r2SCAN gives orthorhombic SmPdAl intermetallic (Pnma) a field gradient Vzz (Pd) of 15.2 ×10²¹ V/m², a field gradient's asymmetry (Pd) of 0.26, a quadrupole coupling size (Pd) of 242 MHz, a highest NQR line (Pd) of 71.6 MHz, a field gradient Vzz (Al) of -1.18 ×10²¹ V/m² and a field gradient's asymmetry (Al) of 0.16.